DFT results

Crystal  Space group  System  Method  Remark  Result
Zr₃HfS₆  C2/m, monoclinic  (0 1 0) surface, 5.3 Å thin film  r²SCAN  -  mean distance to the nearest neighbour 2.527 Å; distance between the film's outermost nuclei 3.695 Å; shortest distance between two atoms 2.512 Å
Sr2Ti2AsSbOF2  I4mm  N substituting for O, 1 in 4  r²SCAN  -  density of states within about 0.4 eV of the Fermi level 0.347 states/eV per atom
ZrNb4CrC6  P2/m  neutral Zr-on-Nb antisite (site 2 of 2), 24-atom cell  r²SCAN  not the ground state  density of states within about 0.4 eV of the Fermi level 0.308 states/eV per atom; spin polarisation near the Fermi level 11.58 %; net spin moment of the cell 4.634 μB; largest spin moment on one atom 2.381 μB
LuPb2  I4/mmm  (101) surface, 14.5 Å film  MS-B86bl  -  work function 3.75 eV